Calculated properties

crystal, system, method, result
gaseous MoCl5(PH3), -, PBE0-D3(BJ), minimum Mo-Cl distance from the central atom to a ligand 2.225 Å; longest center-to-ligand Mo-Cl distance 2.318 Å; d_Mo-P (central atom-ligand bond) 2.585 Å; partial charge on the central Mo from IAO population analysis 1.14 e; net Bader charge on the Mo center 2.06 e
gaseous MoCl4(PMe3)⁻, "quartet, anion of: tetrachloro(trimethylphosphine)molybdenum", ωB97X-D3(BJ), distance from the Mo centre to the nearest ligand Cl atom 2.401 Å; longest Mo(center)–Cl(ligand) distance 2.414 Å; molybdenum–phosphorus distance 2.379 Å; smallest chlorine–molybdenum–chlorine angle 90 degrees; largest ∠Cl–Mo–Cl 177 degrees; minimum bond angle θ(Cl–Mo–P) 86 degrees
gaseous MoCl4(OtBu), name: (tert-butoxo)tetrachloromolybdenum, ωB97X-D3(BJ), distance from the Mo centre to the nearest ligand Cl atom 2.268 Å; longest Mo(center)–Cl(ligand) distance 2.296 Å; molybdenum–oxygen distance 1.737 Å; smallest chlorine–molybdenum–chlorine angle 85 degrees; largest ∠Cl–Mo–Cl 156 degrees; minimum bond angle θ(Cl–Mo–O) 102 degrees
gaseous MoCl3(PMe3)2⁻, "triplet, anion of: trichlorobis(trimethylphosphine)molybdenum", ωB97X-D3(BJ), distance from the Mo centre to the nearest ligand Cl atom 2.433 Å; longest Mo(center)–Cl(ligand) distance 2.452 Å; distance from the Mo centre to the nearest ligand P atom 2.308 Å; longest Mo(center)–P(ligand) distance 2.373 Å; smallest chlorine–molybdenum–chlorine angle 92 degrees; largest ∠Cl–Mo–Cl 171 degrees